Simulation summary

the gas-phase dissociative electron attachment e⁻ + ScCl2(OEt) → ScCl(OEt) + Cl⁻
functional: B2GP-PLYP-D3(BJ)//ωB97X-D3(BJ)
remark: not checked against measurements
thermodynamic energy threshold E_thr at 0 K: 1.76 eV

RuSi (space group Pm-3m), randomly placed interstitial O atoms, 11.8 per 100 lattice sites
functional: PBEsol
remark: many defects may have changed form on relaxing; a cell changed shape, which a film might not allow
rms displacement u_rms of atoms from their lattice sites: 0.37 angstrom
largest principal strain against the perfect crystal at equal volume (in any cell, uncertain by up to 2 points): 3.5 %
mean number of silicon neighbours around an interstitial: 2
mean number of ruthenium neighbours around an interstitial: 2

zinc blende GaN with Ca on 12.5% of the cation sites and Hf on 12.5% of the cation sites, stress-free, one quasi-random Ga36Ca6Hf6N48 cell
functional: LDA
remark: not checked against measurements
relative energy (wurtzite phase = 0): 31.8 meV per formula unit

amorphous TiO2 with 4.1 OH per nm², carrying the product of O-H* + Ru(tmm)(CO)3 → O-Ru(CO)3(tmm·H)*, reaction Ru(CO)3(tmm·H)* + H2 → RuH(CO)3(tmm·H)* + H* (with that H on an atom that held the fragment, and then RuC7H8O3 leaves to the gas), 1.46 nm² cell
functional: r2SCAN+rVV10
remark: one patch of a glass that a learned potential made
dTS(H–O) of the bond formed in the reaction: 1.92 angstrom
dTS(Ru–H) of the bond formed in the reaction: 2.36 angstrom
interatomic H–H distance at the TS for a bond that breaks: 0.77 angstrom
lower bound for the imaginary normal-mode frequency of the first-order saddle point: 302 cm^-1
zero-point energy correction to the transition-state energy relative to the separated reactants: 0.09 eV

reaction Ni(dmap)2* + H* → Ni(dmap)* + Hdmap* on Ni(111), Hdmap: 1-dimethylamino-2-propanol, dmap: 1-dimethylamino-2-propoxide
functional: r2SCAN+rVV10//rev-vdW-DF2
remark: the same calculation in rev-vdW-DF2 missed its lab check; the saddle is only one stage's, and another may be higher; DFT didn't follow the whole path
ETS − EIS, with the reactants adsorbed separately as the initial state: 1.14 eV

a-Si3N4 slab terminated by NH2 (4.3 nm⁻²) and NH (4.3 nm⁻²), SiH4 adsorbed, supercell area 1.16 nm², p_gas = 10 Pa
functional: transition-state theory on optB88-vdW//r2SCAN+rVV10
remark: not checked against measurements; one patch of a glass that a learned potential made; the slab has a lower form
log10 θ_mol,eq (fractional, non-reactive) at 250 °C: -7.0

O-decorated hcp Ru (9 -5 -4 -3)/(-3 8 -5 -7) 77° asymmetric GB, lowest configuration found in the search, areal density 2.17 solute atoms/nm²
functional: r²SCAN
remark: the solute changed the boundary's structure
nearest-neighbor O-Ru distance (shortest): 1.99 angstrom
⟨q_Bader⟩ of solute O: -0.96 e
average volume of the Voronoi polyhedra around the O solute atoms: 11.6 Å^3

amorphous HfO2 bearing 6.7 OH per nm², with adsorbed SiI4, coverage 0.84 per nm², reacted: split into SiI3 (on O) and I (on Hf), 1 I-Si bond opened
functional: ωB97M-V//r2SCAN+rVV10
remark: not checked against measurements; one small patch, and a learned potential made the glass; other products may be lower
reactive adsorption energy from the gas (negative if exothermic): -2.64 eV

Na–Cu pair (neutral atoms, isolated), classical trajectories on the repulsive branch of the lowest potential curve found, at the stated c.m. energy
functional: scalar-relativistic LDA
remark: not checked against measurements
σm at 100 eV: 2.69 Å²
σm at 300 eV: 1.58 Å²
σm at 1000 eV: 0.747 Å²
σm at 3000 eV: 0.344 Å²

amorphous InZnO_x (In/Zn = 1/3), O atom (neighbours Zn at 1.98 Å (which has 3 O), Zn at 1.99 Å (5 O), Zn at 2.00 Å (5 O), Zn at 2.01 Å (4 O); 2.72 Å from the defect) at an O vacancy holding two H (charge +1; as two H on metals; the missing O was bonded to 1 In and 3 Zn; nearest metals Zn at 1.9 Å, Zn at 2.1 Å, Zn at 2.2 Å, In at 2.4 Å and Zn at 3.0 Å)
functional: r²SCAN
remark: a learned potential made the glass; the structure isn't a minimum in HSE06; this form is never the stable one in HSE06
¹⁷O a_iso: -10.4 MHz
¹⁷O hyperfine principal value (smallest in magnitude): 1.2 MHz
¹⁷O hyperfine tensor eigenvalue of second-largest magnitude: 1.3 MHz
largest-magnitude principal value of the ¹⁷O hyperfine tensor: -33.6 MHz

amorphous mixed oxide of indium, gallium and zinc in the atomic proportions 3:1:1, In atom (bonded to 5 O and 1 H; to 5 O without the defect; 1.94 Å from the defect) at interstitial H (charge -1; as H on metal; nearest metals Zn at 1.7 Å, In at 1.9 Å, Zn at 2.5 Å, Ga at 3.0 Å and In at 3.1 Å)
functional: r²SCAN
remark: not checked against measurements; a learned potential made the glass; usually not the lowest form at this charge; without the cell's charged background, about 0.2 eV higher per unit of positive charge; with the core hole its sign may differ
initial-state contribution to the In 1s binding energy shift from the average over In atoms in the defect-free film: 0.02 eV
initial-state In 1s core-level binding energy shift relative to the same atom in the defect-free structure: -0.36 eV

the gas-phase reaction SiMe2Cl2 + H2O → SiMe2Cl(OH) + HCl
functional: transition-state theory on CCSD(T)//PBE0-D3(BJ)
remark: not checked against measurements; the barrier from the reactants' complex may be much higher
log10 of the rate per molecule in s⁻¹ at a co-reactant partial pressure of 100 Pa and 200 °C: -5.8
log10 of the rate per molecule in s⁻¹ at a co-reactant partial pressure of 100 Pa and 300 °C: -4.4
log10 of the rate per molecule in s⁻¹ at a co-reactant partial pressure of 100 Pa and 400 °C: -3.4

amorphous In-Ga-Zn oxide (In:Ga:Zn = 2:1:2), O atom (bonded to 1 In and 2 Ga; to 2 In and 2 Ga without the defect; 3.85 Å from the defect) at interstitial H (charge -1; as a hydroxyl; nearest metals Zn at 2.3 Å, In at 2.5 Å, Zn at 2.5 Å, In at 2.6 Å and Ga at 2.7 Å)
functional: HSE06 on r2SCAN geometries
remark: such values missed their lab check; a learned potential made the glass; it may ionize in a larger cell; metals trap two of the electrons, and in HSE06 such forms are almost never as stable as charge +1; includes a lasting rearrangement of the glass; the sign means little, as η is near 1
¹⁷O C_Q: 2.20 MHz

amorphous SiO2 with a surface Si-CH3 density of 4.1 nm⁻², C atom (in C6H10; bonded to 2 H and 2 C; one of 2 alike) of reacted 3-hexyne (turned into C7H13 (with CH3 from the slab, on Si)), surface coverage 0.69 nm⁻²
functional: r2SCAN ΔSCF on r2SCAN+rVV10 geometries
remark: not checked against measurements; one small patch, and a learned potential made the glass; other products may be lower
core-level C 1s binding-energy shift (relative to C bonded to 2 H and 2 C in gaseous hexyne): -1.86 eV
initial-state part of the C 1s shift (relative to C bonded to 2 H and 2 C in gaseous hexyne): -0.72 eV
final-state (screening) part of the C 1s shift (relative to C bonded to 2 H and 2 C in gaseous hexyne): -1.14 eV

amorphous mixed oxide of indium, gallium and zinc in the atomic proportions 1:1:4, 13 O atoms (those within 4 Å of the defect) at an O vacancy holding one H (charge +1; as H on metal; the missing O was bonded to 4 Zn; nearest metals Zn at 2.0 Å, Zn at 2.0 Å, Zn at 2.0 Å, Zn at 3.0 Å and Zn at 3.4 Å)
functional: r²SCAN
remark: not checked against measurements; a learned potential made the glass; without the cell's charged background, about 0.2 eV higher per unit of positive charge
average defect-induced change in the initial-state O 1s binding energy of the same atoms: 0.06 eV

amorphous Al2O3 with 7.2×10¹⁴ OH/cm², reaction EtI → I* + C2H5* (EtI = iodoethane), supercell area 1.11 nm², p_gas = 10 Pa
functional: transition-state theory on ωB97M-V//r2SCAN+rVV10
remark: r2SCAN+rVV10 missed its lab check on sticking probabilities; one patch of a glass that a learned potential made; other bonds change too; the slab has a lower form; with estimated vibrations
base-10 logarithm of the unimolecular rate constant from the adsorbed state in s⁻¹ at 250 °C: -2.3

Ir(111)-(2×2) with 0.25 ML of O in fcc sites, W atom (bonded to 6 F, and to O of the surface) of intact adsorbed WF6, surface coverage 0.98 nm⁻²
functional: r2SCAN on r2SCAN+rVV10 geometries
remark: partly dissociated, with a bond stretched by over 18%; a bond of the surface opens
W Bader charge (ground state): 3.28 e
Bader charge of W with the core hole (hole charge included): 3.02 e
increase in the adsorbate's Bader electron population with the core hole (an overestimate of the charge transfer): 0.95

clean Si(111)-2×2 with adatoms, reaction NH3(g) → NH2* + H* (dissociative adsorption; NH2 goes to the Si adatom and H to the Si rest atom) at an adatom and the nearest rest atom (bare Si and bare Si), simulation cell of area 1.54 nm²
functional: rev-vdW-DF2//r2SCAN+rVV10
remark: r2SCAN+rVV10 missed its lab check on barriers; a spin crossing wasn't calculated; the surface has already gained unpaired spins
activation energy from the adsorbed state: 0.51 eV

bare Rh(111), surface Rh atom (bonded to 9 Rh, and to C and S of the adsorbate; 0.2 Å above the adsorbate-free surface's top heavy atom) beside reacted thiophene (rearranged), coverage 1.01 per nm²
functional: r2SCAN+rVV10
remark: other products may be lower
minimum bond distance r_min(Rh–Rh): 2.66 angstrom
d_max(Rh–Rh): 2.88 angstrom
Rh–C(ads) bond length: 2.06 angstrom
Rh–S(ads) bond length: 2.29 angstrom

gaseous ScH3, name: scandium trihydride
functional: B2GP-PLYP-D3(BJ)//ωB97X-D3(BJ)
remark: not checked against measurements
ionization energy without geometry relaxation: 10.01 eV
adiabatic ionization energy (rearranged cation): 7.29 eV
vertical EA: 0.58 eV
adiabatic electron affinity: 0.81 eV
anion vertical detachment energy: 1.01 eV

orthorhombic Hf0.5Zr0.5O2 between TiN(111) electrodes, mean line of the regular Ti atoms inside the electrode in a stack
functional: LAK ΔSCF on r2SCAN geometries
remark: one small model of the interface
Ti 2p3/2 CEBE (zero at EF, scale calibrated to one measured line): 454.98 eV

amorphous mixed oxide of indium, gallium and zinc in the atomic proportions 1:3:2, O atom (of a hydroxyl; neighbours Ga at 2.05 Å (which has 5 O), In at 2.28 Å (5 O), In at 2.34 Å (6 O); H at 0.991 Å; 0.99 Å from the defect) at interstitial H (charge +1; as a hydroxyl; nearest metals Ga at 2.4 Å, Zn at 2.6 Å, In at 2.6 Å, Ga at 2.7 Å and Zn at 2.9 Å)
functional: HSE06 on r2SCAN geometries
remark: such values missed their lab check; a learned potential made the glass
¹⁷O C_Q: 5.05 MHz
EFG asymmetry parameter η: 0.68

clean copper (111) surface, reaction RuO4 → RuO4* (between the inhibitors) at a full inhibitor layer of benzotriazole (bound by benzotriazole → C6H4N3* + ½ H2; 4.7 per nm²), supercell area 1.48 nm², p_gas = 10 Pa
functional: transition-state theory on rev-vdW-DF2//r2SCAN+rVV10
remark: not checked against measurements; from a constrained structure, not a true saddle; the adsorbed precursor is ionized, so this holds only at about one per cell; the inhibitors move aside, over an unknown barrier; the top may be a constrained point on the way into the layer; with estimated vibrations
log10 of the net turnover frequency in s⁻¹ at 150 °C, neglecting competing reactions: -13.2
log10 of the net turnover frequency in s⁻¹ at 250 °C, neglecting competing reactions: -10.6
log10 of the net turnover frequency in s⁻¹ at 350 °C, neglecting competing reactions: -8.7

gas-phase reaction PH3 + NH3 → PH2(NH2) + H2
functional: PBE0-D3(BJ)
remark: not checked against measurements; the barrier from the reactants' complex may be much higher
enthalpy of activation at 298 K (one step, relative to separated reactants): 241.7 kJ/mol
activation entropy ΔS‡ at 298 K and 1 bar, elementary step, referenced to the isolated reactants: -135 J/(mol K)